DFT results

| formula | symmetry | case | functional | remark | result |
|---|---|---|---|---|---|
| CoSnCl4F2 | P-1 | - | PBEsol+DMFT | - | largest persistent d-electron local moment in the paramagnet 2.875 μB; maximum instantaneous local moment of a d shell 2.902 μB |
| ferroelectric NbLiO3 | - | - | PBEsol+DMFT | - | largest persistent d-electron local moment in the paramagnet 0.003 μB; maximum instantaneous local moment of a d shell 1.360 μB |
| Co2ZrGe2 | I4/mmm | +0.8% biaxial strain in the (110) plane | PBEsol+DMFT | - | largest persistent d-electron local moment in the paramagnet 0.191 μB; maximum instantaneous local moment of a d shell 1.397 μB; m*/m_band 1.315 |
| C11b PdZr2 | - | +1.5% shear strain between [110] and [001] | PBEsol+DMFT | - | largest persistent d-electron local moment in the paramagnet 0.024 μB; maximum instantaneous local moment of a d shell 0.796 μB; m*/m_band 1.009 |
| In2Fe | Fmmm, no. 69 | - | PBEsol+DMFT | not the ground state | largest persistent d-electron local moment in the paramagnet 1.565 μB; maximum instantaneous local moment of a d shell 2.193 μB; m*/m_band 3.848 |
| TaCo5 | Cmmm | - | PBEsol+DMFT | - | largest persistent d-electron local moment in the paramagnet 0.550 μB; maximum instantaneous local moment of a d shell 1.540 μB; m*/m_band 1.818 |
| MoVAs2 | P-3m1, no. 164 | on the lattice of VMoP2 | PBEsol+DMFT | - | largest persistent d-electron local moment in the paramagnet 0.215 μB; maximum instantaneous local moment of a d shell 1.856 μB; m*/m_band 1.243 |
| MnPbF6 | R-3, no. 148 | - | PBEsol+DMFT | - | largest persistent d-electron local moment in the paramagnet 2.971 μB; maximum instantaneous local moment of a d shell 3.118 μB |
| LiPd7 | Fm-3m, no. 225 | - | PBEsol+DMFT | - | largest persistent d-electron local moment in the paramagnet 0.106 μB; maximum instantaneous local moment of a d shell 0.703 μB; m*/m_band 1.222 |
| MnP-type NiSi | Pnma | -3% uniaxial strain along [001] | PBEsol+DMFT | - | largest persistent d-electron local moment in the paramagnet 0.018 μB; maximum instantaneous local moment of a d shell 0.971 μB; m*/m_band 1.102 |
| Co2TiSc | Cmmm, no. 65 | - | PBEsol+DMFT | - | largest persistent d-electron local moment in the paramagnet 0.351 μB; maximum instantaneous local moment of a d shell 1.614 μB; m*/m_band 1.625 |
| VNbN2 | P-6, no. 174 | - | PBEsol+DMFT | - | largest persistent d-electron local moment in the paramagnet 0.051 μB; maximum instantaneous local moment of a d shell 1.674 μB; m*/m_band 1.164 |
| MoTi2Al | Fm-3m | on the lattice of MoMn2Al | PBEsol+DMFT | - | largest persistent d-electron local moment in the paramagnet 0.093 μB; maximum instantaneous local moment of a d shell 1.655 μB; m*/m_band 1.133 |
| TiZr2Al | P4/mmm, no. 123 | - | PBEsol+DMFT | - | largest persistent d-electron local moment in the paramagnet 0.195 μB; maximum instantaneous local moment of a d shell 1.650 μB; m*/m_band 1.087 |
| CaF2-type FeSi2 | - | - | PBEsol+DMFT | - | largest persistent d-electron local moment in the paramagnet 0.290 μB; maximum instantaneous local moment of a d shell 1.602 μB; m*/m_band 1.334 |
| Al4NbLu | F-43m, no. 216 | - | PBEsol+DMFT | - | largest persistent d-electron local moment in the paramagnet 0.060 μB; maximum instantaneous local moment of a d shell 1.753 μB; m*/m_band 1.089 |
| MoSSe | P21/m, no. 11 | on the lattice of ZrSSe | PBEsol+DMFT | - | largest persistent d-electron local moment in the paramagnet 0.447 μB; maximum instantaneous local moment of a d shell 1.827 μB; m*/m_band 1.310 |
| ZnMn3N antiperovskite | - | - | PBEsol+DMFT | - | largest persistent d-electron local moment in the paramagnet 3.040 μB; maximum instantaneous local moment of a d shell 3.320 μB |
| WMoPt2 | Pmm2 | - | PBEsol+DMFT | - | largest persistent d-electron local moment in the paramagnet 0.073 μB; maximum instantaneous local moment of a d shell 1.738 μB; m*/m_band 1.043 |
| PdV | Pmma, no. 51 | - | PBEsol+DMFT | - | largest persistent d-electron local moment in the paramagnet 0.799 μB; maximum instantaneous local moment of a d shell 2.121 μB; m*/m_band 1.726 |
| Co4HfV3 | Im-3m | - | PBEsol+DMFT | - | largest persistent d-electron local moment in the paramagnet 0.769 μB; maximum instantaneous local moment of a d shell 2.061 μB; m*/m_band 2.276 |
| FeTeSe | Pmn21 | - | PBEsol+DMFT | - | largest persistent d-electron local moment in the paramagnet 0.076 μB; maximum instantaneous local moment of a d shell 1.550 μB |
| WC-type RuB | - | - | PBEsol+DMFT | - | largest persistent d-electron local moment in the paramagnet 0.071 μB; maximum instantaneous local moment of a d shell 1.508 μB; m*/m_band 1.128 |
| Ga3Nb3Ti3Zr2Hf | Cmm2, no. 35 | - | PBEsol+DMFT | - | largest persistent d-electron local moment in the paramagnet 0.173 μB; maximum instantaneous local moment of a d shell 1.752 μB; m*/m_band 1.110 |